Computed values

1. germanium diselenide (P41212): HSE06 electron effective mass 0.56 electron masses
2. LaTaO4 (I41/amd): r²SCAN electron effective mass 0.73 electron masses
3. C3H6O (P21/c), at 3 GPa: HSE06+D3(BJ) electron effective mass 2.54 electron masses
4. Sc2Zn2O5 (P-3m1): AM05 electron effective mass 0.45 electron masses
5. C5RuSe5 (C2/c), pressurized to 2 GPa: BEEF-vdW electron effective mass 4.79 electron masses
6. C8H2Cl4O4 (C2/m), pressurized to 1.5 GPa: r2SCAN+rVV10 electron effective mass 2.02 electron masses
7. C16H6Cl2N4 (P21/c), pressurized to 1 GPa: rVV10 (remark: doubtful: the cell may not be fully relaxed) electron effective mass 1.92 electron masses
8. hcp Ar (P63/mmc): OFR2 electron effective mass 0.62 electron masses; vs experiment: Ar (solid, Fm-3m): electron mass = 0.5 m_e (from Wannier series of Xe impurity, impurity exciton spectra)
9. C4H4S2 (P21): LDA electron effective mass 4.35 electron masses
10. C10H10Br2N2Pd (C2/m), -3% equibiaxial strain in (100), other strain components zero: rVV10 (remark: doubtful) electron effective mass 1.63 electron masses
11. C3H5N9 (P-1), pressurized to 4.5 GPa: rVV10 electron effective mass 1.75 electron masses
12. carbon dioxide (Pnma): HSE06+D3 electron effective mass 0.73 electron masses
13. SnPt2S3Se3 (P3m1), -2.4% equibiaxial strain in (0001), other strain components zero: r2SCAN+D3(BJ)-ATM electron effective mass 0.51 electron masses
14. SrCu6F8 (R-3), under biaxial strain of +0.75% in the (0001) plane: r²SCAN electron effective mass 1.08 electron masses
15. SiBi4Se7 (P-3m1): rVV10 (remark: doubtful: the gap is so narrow that the bands may be inverted) electron effective mass 0.13 electron masses
16. carbon tetraiodide (Fdd2): HSE06+D3 (remark: doubtful) electron effective mass 0.74 electron masses
17. C2H12N12O4 (C2/c): LDA electron effective mass 7.18 electron masses
18. chalcopyrite silver aluminum telluride: r²SCAN electron effective mass 0.14 electron masses
19. C4H6N2O4 (P-1), at 3 GPa: rVV10 (remark: doubtful) electron effective mass 4.16 electron masses
20. UH2O4 (Cmce), +3% biaxial strain in the (100) plane: HSE06 electron effective mass 4.22 electron masses
21. chalcopyrite CuBSe2 (I-42d): SCAN electron effective mass 0.42 electron masses
22. Ag4Y3SbO4S4 (I4mm), on the lattice of Ag4Bi3SbO4S4: GGA-PBEsol electron effective mass 0.47 electron masses
23. ReO3-type tungsten trioxide, pressurized to 5 GPa: LDA (remark: doubtful) electron effective mass 0.23 electron masses; vs experiment: WO3 (P21/c) at ambient pressure: electron mass = 0.9 m_e (298 K, approximate value)
24. GdSbO4 (P2/c): HSE12s electron effective mass 0.44 electron masses